Calculated properties

crystal & space group & method & calculated band gap [eV] \\
\hline
ScI3 & R-3 & HSE06 & 3.0 \\
Sr4SbAs2 & I-42d & HSE06 & 0.0 \\
In2CuNaTe4 & I-4 & HSE06 & 1.3 \\
NpTl2Br6 & P-31m & HSE06 & 2.2 \\
C14H20MnN2O10 & P-1 & HSE06 & 3.7 \\
C8H10Br2N6Zn & P-1 & r2SCAN+rVV10 & 3.0 \\
K3I2Br & Immm & r2SCAN+rVV10 & 4.5 \\
Cs2RbMnF6 & I4/m & HSE06 & 3.5 \\
W2LaRbO8 & C2/m & HSE06 & 5.2 \\
ZrRhSb & F-43m & r2SCAN & 1.3 \\
Al2AgCu3 & C2/c & r2SCAN & 0.0 \\
MnCuS2 & Pmma & HSE06 & 0.0 \\